Simulation summary

Task: estimate the r²SCAN result for La2AlMoO6 (P21/c, monoclinic).
Answer: volume per atom 12.2 Å3/atom

Task: estimate the r²SCAN result for KZnBi2 (I4/mmm).
Answer: ΔHf -0.23 eV atom⁻¹

Task: estimate the r2SCAN+rVV10 result for Rb2PdI5Br (Fmm2).
Answer: magnetic moment per atom 0.00 μB/atom

Task: estimate the r2SCAN+D4 result for Cd3SbSe4I (P63mc, hexagonal).
Answer: volume per atom 30.1 Å3/atom

Q: What does r²SCAN give for Li2TlLaO4 (I-42m, tetragonal)?
A: The magnetic moment per atom is 0.00 μB/atom.

Task: estimate the r²SCAN result for Rh3HgPbS2 (R-3m, rhombohedral).
Answer: magnetic moment per atom 0.00 μB/atom

Q: What does GGA-PBE give for trigonal Cs3Sb2Cl9 (P-3m1, trigonal)?
A: The ΔHf is -1.48 eV atom⁻¹.

Q: What does r2SCAN+U give for NiCoF6 (C2/m, monoclinic)?
A: The theoretical electronic band gap is 1.06 eV.